Formula, Symmetry, Method, E_f [eV/atom]
KTh2Si6N11, P4bm, DFT-r2SCAN, -1.36